Within scalar-relativistic r2SCAN, the isolated neutral Ru–Sn diatomic system (b = 0 trajectory on the lowest electronic state found, as a function of relative translational energy) (remark: not checked against measurements) is found to have a minimum interatomic separation R_min in a collision at 1000 eV of 0.705 angstrom and a minimum interatomic separation R_min in a collision at 3000 eV of 0.508 angstrom.
Within scalar-relativistic ωB97M-V, the isolated neutral Ru–Hg diatomic system (b = 0 trajectory on the lowest electronic state found, as a function of relative translational energy) (remark: not checked against measurements) is found to have a minimum interatomic separation R_min in a collision at 1000 eV of 0.743 angstrom and a minimum interatomic separation R_min in a collision at 3000 eV of 0.545 angstrom.
the isolated neutral Ca–In diatomic system (b = 0 trajectory on the lowest electronic state found, as a function of relative translational energy) was studied in scalar-relativistic Hartree-Fock (remark: not checked against measurements), where its minimum interatomic separation R_min in a collision at 1000 eV equals 0.601 angstrom and its minimum interatomic separation R_min in a collision at 3000 eV equals 0.4087 angstrom.
the isolated neutral Sc–Hg diatomic system (b = 0 trajectory on the lowest electronic state found, as a function of relative translational energy) was studied in scalar-relativistic LDA (remark: not checked against measurements), where its minimum interatomic separation R_min in a collision at 1000 eV equals 0.641 angstrom and its minimum interatomic separation R_min in a collision at 3000 eV equals 0.4541 angstrom.
Within scalar-relativistic CCSD(T), an isolated pair of neutral P and Ga atoms (lowest electronic state found, head-on collision, by centre-of-mass energy) (remark: not checked against measurements) is found to have a minimum interatomic separation R_min in a collision at 1000 eV of 0.4843 angstrom and a minimum interatomic separation R_min in a collision at 3000 eV of 0.3221 angstrom.
Within scalar-relativistic MP2, the isolated neutral Si–Cu diatomic system (b = 0 trajectory on the lowest electronic state found, as a function of relative translational energy) (remark: not checked against measurements) is found to have a minimum interatomic separation R_min in a collision at 1 eV of 1.612 angstrom, a minimum interatomic separation R_min in a collision at 3 eV of 1.525 angstrom, a minimum interatomic separation R_min in a collision at 10 eV of 1.346 angstrom, a minimum interatomic separation R_min in a collision at 30 eV of 1.123 angstrom, a minimum interatomic separation R_min in a collision at 100 eV of 0.880 angstrom and a minimum interatomic separation R_min in a collision at 300 eV of 0.680 angstrom.
the isolated neutral Ge–Hg diatomic system (b = 0 trajectory on the lowest electronic state found, as a function of relative translational energy) was studied in scalar-relativistic Hartree-Fock (remark: not checked against measurements), where its minimum interatomic separation R_min in a collision at 1 eV equals 2.223 angstrom, its minimum interatomic separation R_min in a collision at 3 eV equals 1.988 angstrom, its minimum interatomic separation R_min in a collision at 10 eV equals 1.706 angstrom, its minimum interatomic separation R_min in a collision at 30 eV equals 1.445 angstrom, its minimum interatomic separation R_min in a collision at 100 eV equals 1.169 angstrom and its minimum interatomic separation R_min in a collision at 300 eV equals 0.929 angstrom.
Within scalar-relativistic ωB97M-V, the isolated neutral Ar–Tc diatomic system (b = 0 trajectory on the lowest electronic state found, as a function of relative translational energy) (remark: not checked against measurements) is found to have a minimum interatomic separation R_min in a collision at 1 eV of 2.300 angstrom, a minimum interatomic separation R_min in a collision at 3 eV of 1.951 angstrom, a minimum interatomic separation R_min in a collision at 10 eV of 1.625 angstrom, a minimum interatomic separation R_min in a collision at 30 eV of 1.340 angstrom, a minimum interatomic separation R_min in a collision at 100 eV of 1.040 angstrom and a minimum interatomic separation R_min in a collision at 300 eV of 0.805 angstrom.
Within scalar-relativistic ωB97M-V, the isolated neutral N–S diatomic system (b = 0 trajectory on the lowest electronic state found, as a function of relative translational energy) (remark: not checked against measurements) is found to have a minimum interatomic separation R_min in a collision at 1000 eV of 0.3174 angstrom and a minimum interatomic separation R_min in a collision at 3000 eV of 0.1874 angstrom.
Within scalar-relativistic CCSD(T), an isolated pair of neutral Ca and Mn atoms (lowest electronic state found, head-on collision, by centre-of-mass energy) (remark: not checked against measurements; less sure, as one determinant describes the pair poorly) is found to have a minimum interatomic separation R_min in a collision at 1 eV of 2.714 angstrom and a minimum interatomic separation R_min in a collision at 3 eV of 2.066 angstrom.
the isolated neutral Al–As diatomic system (b = 0 trajectory on the lowest electronic state found, as a function of relative translational energy) was studied in scalar-relativistic LDA (remark: not checked against measurements), where its minimum interatomic separation R_min in a collision at 1 eV equals 1.680 angstrom, its minimum interatomic separation R_min in a collision at 3 eV equals 1.599 angstrom, its minimum interatomic separation R_min in a collision at 10 eV equals 1.425 angstrom, its minimum interatomic separation R_min in a collision at 30 eV equals 1.190 angstrom, its minimum interatomic separation R_min in a collision at 100 eV equals 0.908 angstrom and its minimum interatomic separation R_min in a collision at 300 eV equals 0.690 angstrom.
Within scalar-relativistic ωB97M-V, the isolated neutral Cs–W diatomic system (b = 0 trajectory on the lowest electronic state found, as a function of relative translational energy) (remark: not checked against measurements) is found to have a minimum interatomic separation R_min in a collision at 300 eV of 1.017 angstrom, a minimum interatomic separation R_min in a collision at 1000 eV of 0.758 angstrom and a minimum interatomic separation R_min in a collision at 3000 eV of 0.558 angstrom.
Within scalar-relativistic Hartree-Fock, the isolated neutral P–Ru diatomic system (b = 0 trajectory on the lowest electronic state found, as a function of relative translational energy) (remark: not checked against measurements) is found to have a minimum interatomic separation R_min in a collision at 1000 eV of 0.535 angstrom and a minimum interatomic separation R_min in a collision at 3000 eV of 0.3646 angstrom.
Within scalar-relativistic ωB97M-V, an isolated pair of neutral Br and Ru atoms (lowest electronic state found, head-on collision, by centre-of-mass energy) (remark: not checked against measurements) is found to have a minimum interatomic separation R_min in a collision at 1 eV of 1.809 angstrom, a minimum interatomic separation R_min in a collision at 3 eV of 1.736 angstrom, a minimum interatomic separation R_min in a collision at 10 eV of 1.586 angstrom, a minimum interatomic separation R_min in a collision at 30 eV of 1.380 angstrom, a minimum interatomic separation R_min in a collision at 100 eV of 1.125 angstrom and a minimum interatomic separation R_min in a collision at 300 eV of 0.890 angstrom.
Within scalar-relativistic CCSD(T), an isolated pair of neutral Y and La atoms (lowest electronic state found, head-on collision, by centre-of-mass energy) (remark: not checked against measurements; a point of its curve is missing) is found to have a minimum interatomic separation R_min in a collision at 3000 eV of 0.504 angstrom.
Within scalar-relativistic r2SCAN, the isolated neutral Rb–Sr diatomic system (b = 0 trajectory on the lowest electronic state found, as a function of relative translational energy) (remark: not checked against measurements) is found to have a minimum interatomic separation R_min in a collision at 1 eV of 2.962 angstrom, a minimum interatomic separation R_min in a collision at 3 eV of 2.408 angstrom, a minimum interatomic separation R_min in a collision at 10 eV of 1.934 angstrom, a minimum interatomic separation R_min in a collision at 30 eV of 1.563 angstrom, a minimum interatomic separation R_min in a collision at 100 eV of 1.199 angstrom and a minimum interatomic separation R_min in a collision at 300 eV of 0.898 angstrom.
Within scalar-relativistic LDA, the isolated neutral P–Hf diatomic system (b = 0 trajectory on the lowest electronic state found, as a function of relative translational energy) (remark: not checked against measurements) is found to have a minimum interatomic separation R_min in a collision at 300 eV of 0.798 angstrom, a minimum interatomic separation R_min in a collision at 1000 eV of 0.566 angstrom and a minimum interatomic separation R_min in a collision at 3000 eV of 0.3979 angstrom.
Within scalar-relativistic r2SCAN, an isolated pair of neutral Zn and Bi atoms (lowest electronic state found, head-on collision, by centre-of-mass energy) (remark: not checked against measurements) is found to have a minimum interatomic separation R_min in a collision at 300 eV of 0.925 angstrom, a minimum interatomic separation R_min in a collision at 1000 eV of 0.682 angstrom and a minimum interatomic separation R_min in a collision at 3000 eV of 0.502 angstrom.
the isolated neutral Ni–Mo diatomic system (b = 0 trajectory on the lowest electronic state found, as a function of relative translational energy) was studied in scalar-relativistic ωB97M-V (remark: not checked against measurements), where its minimum interatomic separation R_min in a collision at 1 eV equals 1.807 angstrom, its minimum interatomic separation R_min in a collision at 3 eV equals 1.664 angstrom, its minimum interatomic separation R_min in a collision at 10 eV equals 1.460 angstrom, its minimum interatomic separation R_min in a collision at 30 eV equals 1.253 angstrom, its minimum interatomic separation R_min in a collision at 100 eV equals 1.015 angstrom and its minimum interatomic separation R_min in a collision at 300 eV equals 0.803 angstrom.
the isolated neutral C–F diatomic system (b = 0 trajectory on the lowest electronic state found, as a function of relative translational energy) was studied in scalar-relativistic LDA (remark: not checked against measurements), where its minimum interatomic separation R_min in a collision at 1000 eV equals 0.2285 angstrom and its minimum interatomic separation R_min in a collision at 3000 eV equals 0.1253 angstrom.
Within scalar-relativistic CCSD(T), the isolated neutral Be–Ni diatomic system (b = 0 trajectory on the lowest electronic state found, as a function of relative translational energy) (remark: not checked against measurements) is found to have a minimum interatomic separation R_min in a collision at 1000 eV of 0.2915 angstrom and a minimum interatomic separation R_min in a collision at 3000 eV of 0.177 angstrom.
Within scalar-relativistic r2SCAN, the isolated neutral C–Ti diatomic system (b = 0 trajectory on the lowest electronic state found, as a function of relative translational energy) (remark: not checked against measurements; r2SCAN's free Ti atom has a configuration that isn't the lowest in CCSD(T)) is found to have a minimum interatomic separation R_min in a collision at 1 eV of 1.230 angstrom, a minimum interatomic separation R_min in a collision at 3 eV of 1.179 angstrom, a minimum interatomic separation R_min in a collision at 10 eV of 1.065 angstrom, a minimum interatomic separation R_min in a collision at 30 eV of 0.908 angstrom, a minimum interatomic separation R_min in a collision at 100 eV of 0.710 angstrom and a minimum interatomic separation R_min in a collision at 300 eV of 0.523 angstrom.
the isolated neutral Ti–Nb diatomic system (b = 0 trajectory on the lowest electronic state found, as a function of relative translational energy) was studied in scalar-relativistic PBE0 (remark: not checked against measurements), where its minimum interatomic separation R_min in a collision at 1000 eV equals 0.576 angstrom and its minimum interatomic separation R_min in a collision at 3000 eV equals 0.3962 angstrom.
Within scalar-relativistic ωB97M-V, an isolated pair of neutral Kr and Re atoms (lowest electronic state found, head-on collision, by centre-of-mass energy) (remark: not checked against measurements) is found to have a minimum interatomic separation R_min in a collision at 300 eV of 0.936 angstrom, a minimum interatomic separation R_min in a collision at 1000 eV of 0.689 angstrom and a minimum interatomic separation R_min in a collision at 3000 eV of 0.509 angstrom.